First-principles data

Formula	Symmetry	Theory	Result
GaAl4As4Bi	I-4m2	PBEsol	lowest zone-center optical phonon frequency (negative if imaginary) 40.11 cm^-1; direction-averaged lattice contribution to the thermal conductivity at room temperature 14.96 W/mK; κph(300 K) perpendicular to the c axis 18.83 W/mK; κl,avg (300 K, no isotope scattering) 15.03 W/mK
Fr2RbBiH2F4	I4/mmm	HSE06	computed band-gap energy 3.11 eV
Ba3Ca3Se5S	Cm	r2SCAN	directionally averaged hole effective mass (harmonic mean) 0.516 mₑ; highest Γ-point phonon frequency of the simulation cell 211.6 cm^-1; mixing enthalpy with respect to R-3m BaCaS2 and R-3m BaCaSe2 3.784 meV/atom
Y2Ir2Cu	Immm	PBEsol	Debye temperature ΘD from the average sound velocity 248.2 K